Calculated properties

| formula | symmetry | functional | formation enthalpy [eV/atom] | expt. |
|---|---|---|---|---|
| orthorhombic Ba3SrSn4O12 | Pmmm | r2SCANh | -2.46 | - |
| gamma-Fe2SiO4 | - | r2SCAN+U | -2.19 | formation enthalpy = -1471 kJ/mol (γ, 298 K) |
| rhombohedral Cd6AuScZrTi7O24 | R3 | r2SCAN | -2.62 | - |
| trigonal In2O3 | P-3 | r2SCAN+rVV10 | -1.73 | In2O3 (C-M2O3 type, Ia-3): formation enthalpy = -926 kJ/mol (298 K) |
| tetragonal PaPt8 | I4/mmm | r2SCAN | -0.56 | - |
| trigonal Ru2Si3 | P-3m1 | r2SCAN | -0.38 | - |
| tetragonal AgCu2SbS4 | I-4 | HSE06 | -0.27 | - |
| tetragonal CuAlO2 | I-4m2 | HSE06 | -2.07 | - |